Computed values

| crystal | symmetry | system | method | remark | surface energy γ [J/m²] |
|---|---|---|---|---|---|
| W2FeOsGe2(112) surface | P-4m2 | no spin | DFT (r2SCAN) | - | 2.8 |
| Pb2HfS4(110) surface | Pbam | - | r²SCAN+rVV10 | perhaps lowered by a distortion | 0.3 |
| Ni8Ir18Sn(110) surface | Immm | no spin | DFT (r2SCAN) | - | 2.0 |
| LaZn3P3(0001) surface | P63/mmc | - | r²SCAN+rVV10 | may be polar | 0.9 |
| MgZnSnIrSbO8(010) surface | P212121 | - | DFT (r2SCAN) | - | 1.2 |
| pyrochlore Lu2Sn2O7(111) surface | - | - | r²SCAN+U | may be polar | 1.6 |
| Be2Sc2Al4O11(110) surface | C2/c | - | DFT (r2SCAN) | - | 1.6 |
| NH4Mo5S10·2NH3(010) surface | Pm | - | rev-vdW-DF2 | - | 0.2 |
| Cu3TaO4 | C2/c | (100) surface | r²SCAN+U+rVV10 | may be polar | 1.1 |
| Mg3Ni2Ge(331) surface | Fd-3m | no spin | DFT (r2SCAN) | - | 1.3 |
| YCdGaGe(01-12) surface | P-3m1 | - | DFT (r2SCAN) | - | 0.8 |
| χ-WCo3(0001) surface | - | - | DFT (r2SCAN) | - | 2.8 |
| Zr4W3Mo3Re2(010) surface | C2/m | - | DFT (r2SCAN) | - | 3.0 |
| Cu(NO3)2 | P41212 | (100) surface | r²SCAN+U+rVV10 | - | 0.4 |
| Se4N4 | C2/c | (110) surface | r²SCAN+rVV10 | - | 0.2 |
| Sm4Re3Al5(100) surface | P21/m | - | DFT (r2SCAN) | - | 1.5 |